Computed values

formula	symmetry	system	functional	remark	result
SiO2 on Si(001) (model 2)	-	Si atom (bonded to 3 Si at 2.28 to 2.35 Å; 0.0 Å from the defect's centre; 1.2 Å into the Si from the interface) at a Si dangling bond (backed by three Si, a centre of the Pb family) (charge -1; 1.2 Å into the Si from the interface) in a stack	r2SCAN ΔSCF on HSE06 geometries	atoms' shifts narrowly missed their lab check; one small model of the interface; the frozen core made Si's shifts 12% too large in test molecules	ΔE_B(Si 2p) relative to the same atom in the defect-free system -1.50 eV
the gas-phase reaction Ba(NEt2)2 → BaH(NEt2) + EtN=CHMe	-	-	ωB97M(2)//PBE0-D3(BJ)	not checked against measurements	heat of reaction at 298 K (ΔH, negative if exothermic) 158.3 kJ/mol
bond scission of adsorbed MoO(OH)F2 that gives MoO2F2* and H* on molybdenum (110)	-	-	optB88-vdW//rev-vdW-DF2	the same calculation in rev-vdW-DF2 missed its lab check	activation energy (E_a) relative to the adsorbed reactant state 0.81 eV
gaseous TaCl(OH)	-	name: chloro(hydroxo)tantalum	PBE0-D3(BJ)//ωB97X-D3(BJ)	not checked against measurements; a ground state's spin is unsure	vertical ionisation energy (VIE) 7.63 eV; adiabatic IE 7.27 eV; EA_vert 0.90 eV; adiabatic electron affinity 0.92 eV; VDE of the anion 0.96 eV
surface Al vacancy on C2/m CuAl(100) with Al/Cu termination	-	ideally truncated crystal, lowest-energy surface termination, cell angle beta of 125 degrees	DFT-PBEsol	not checked against measurements; its lowest form is Al vacancy plus Cu vacancy plus Cu adatom; this ideal face wouldn't be stable in equilibrium	effective formation energy E_f,eff at T = 300 °C, referenced to the stoichiometric bulk 0.77 eV
C2H2(ads) on Ir(211)	-	-	detailed balance with unit sticking on optB88-vdW//rev-vdW-DF2	the same calculation in rev-vdW-DF2 missed its lab check on binding energies	log10 of the thermal desorption rate constant k_des in s⁻¹ at 200 °C -16.2; log10 of the thermal desorption rate constant k_des in s⁻¹ at 300 °C -10.4; log10 of the thermal desorption rate constant k_des in s⁻¹ at 400 °C -6.3
amorphous phase of In-Ga-Zn-O with 1:1:4 cation stoichiometry	-	O atom (bonded to 2 Ga and 1 Zn; to 1 Ga and 2 Zn without the defect; 2.17 Å from the defect) at an O vacancy holding two H (charge 0; as two H on metals; the missing O was bonded to 2 Ga and 1 Zn; nearest metals Zn at 1.9 Å, Ga at 1.9 Å, Ga at 2.1 Å, Ga at 3.0 Å and Ga at 3.1 Å)	LAK on r2SCAN geometries	such values missed their lab check; a learned potential made the glass; includes a lasting rearrangement of the glass	¹⁷O quadrupole coupling constant (C_Q) 4.54 MHz
a 3-atom Re cluster on W(110)	-	lowest flat-lying form	r2SCAN+rVV10	-	d_min(Re-Re) in the cluster 2.56 Å; closest contact with a surface W atom 2.42 Å; net Bader charge of the cluster -1.33 e; net spin magnetisation of the cluster by Hirshfeld partitioning 0.0 Bohr magnetons; cluster–support adhesion energy, E_adh (gas-phase cluster fixed in the adsorbed geometry as reference, positive for binding) 16.56 eV
perovskite SrHfO3 with 2 substitutional Y_Sr and 1 V_Sr in 8 formula units	-	lowest-energy ordering sampled, stress-free Pm structure	r2SCAN+rVV10	not checked against measurements	average Y bond length 2.440 Å; minimum first-shell bond length R_min of Y 2.294 Å; ECN of Y 7.8; maximum displacement d_max of Y from its ideal site 0.39 Å; average Sr bond length 2.619 Å; minimum first-shell bond length R_min of Sr 2.427 Å
the gas-phase dissociative electron attachment e⁻ + Rh(hfac)(cod) → Rh(hfac)⁻ + cod	-	cod: 1,5-cyclooctadiene, hfac: hexafluoroacetylacetonato	ωB97M-V//ωB97X-D3(BJ)	not checked against measurements; spin-contaminated	0 K thermochemical limit for the reaction 2.05 eV
two-atom system of uncharged P and Xe in free space	-	zero of energy at infinitely separated atoms, lowest electronic state obtained	scalar-relativistic Hartree-Fock	not checked against measurements	pair potential V(r) at r = 2 Å 5.682 eV; pair potential V(r) at r = 2.2 Å 3.745 eV; pair potential V(r) at r = 2.4 Å 2.901 eV; pair potential V(r) at r = 2.6 Å 1.936 eV; pair potential V(r) at r = 2.8 Å 1.186 eV; pair potential V(r) at r = 3 Å 0.717 eV
Ru(0001) with one fcc-bound H atom per top-layer Ru atom	-	O atom (bonded to 3 Ru of the surface; accepting an H bond from O) of reacted O3 (split into H2O2 (with H2 from the slab, on Ru) and O (on Ru)), adsorbed at an areal density of 0.99/nm²	RPBE ΔSCF on r2SCAN+rVV10 geometries	not checked against measurements; other products may be lower	O 1s binding energy shift relative to O bonded to O in gas-phase O3, after adding the work function of the adsorbate-free surface -6.80 eV
PtSi	Pnma, No. 62	Si lattice sites left vacant at random, 3.0 defects per 100 lattice sites, i.e. 6% of the Si sublattice	r2SCAN on PBEsol geometries	the perfect host distorts too	electronic density of states at the Fermi energy, N(E_F) 0.22 states/(eV atom)
wurtzite GaN	P63mc	interstitial Pt, charge 0, atom: Ga with 2 N at 1.84 to 1.86 Å and 1 Pt at 2.20 Å, 2.2 Å from the defect	HSE06 ΔSCF on r2SCAN geometries	such values missed their lab check, which had only other elements	Ga 2p core-level shift relative to the perfect crystal 0.57 eV
amorphous TiO2 film surface with an areal OH density of 4.1/nm²	-	reaction O-H* + Ru(EtCp)(dmpd) → O-Ru(dmpd)* + EtCpH (Ru(EtCp)(dmpd) = (2,4-dimethylpentadienyl)(ethylcyclopentadienyl)ruthenium), lateral cell area: 1.46 nm²	HSE06-D3(BJ)//r2SCAN+rVV10	not checked against measurements; one patch of a glass that a learned potential made	E(adsorbed products) − E(separated reactants) -0.55 eV; net reaction energy with reactants and products at infinite separation 1.07 eV; E_des of the gaseous product 1.62 eV
wurtzite GaN with B on 8.33% of the cation sites	-	(0001) film at +1% biaxial strain, one quasi-random Ga44B4N48 cell, uniform polarization reversal through the layered hexagonal structure	DFT (LDA)	not checked against measurements	transition-state energy for polarization switching, relative to the initial polar state 460.5 meV per formula unit; ΔE between final and initial polarization states, E_final − E_initial, with dopants kept on their original sites 0.0 meV per formula unit